Within r2SCAN, initial state alone, La5Nd3O12 [P3m1] (element: O) is found to have an average O 1s binding energy in the initial-state approximation of 526.04 eV and an initial-state ΔEB of O 1s (max − min over sites) of 0.18 eV. Within r2SCAN, initial state alone, K2Na2BaSrO4 [P-3m1] (element: O) is found to have an average O 1s binding energy in the initial-state approximation of 526.25 eV and an initial-state ΔEB of O 1s (max − min over sites) of 1.48 eV. Within r2SCAN, initial state alone, MgGeTeO6 [P-31c] (element: O) is found to have an average O 1s binding energy in the initial-state approximation of 526.68 eV and an initial-state ΔEB of O 1s (max − min over sites) of 0.00 eV. Within r2SCAN, initial state alone, La3Sc5O12 [Pm] (element: O) is found to have an average O 1s binding energy in the initial-state approximation of 526.04 eV and an initial-state ΔEB of O 1s (max − min over sites) of 0.30 eV. Ca2Al2O5 [Pmna] (element: O) was studied in r2SCAN, initial state alone, where its average O 1s binding energy in the initial-state approximation equals 526.84 eV and its initial-state ΔEB of O 1s (max − min over sites) equals 0.87 eV. Within r2SCAN, initial state alone, olivine-type BeAl2O4 (element: O) is found to have an average O 1s binding energy in the initial-state approximation of 525.93 eV and an initial-state ΔEB of O 1s (max − min over sites) of 0.31 eV.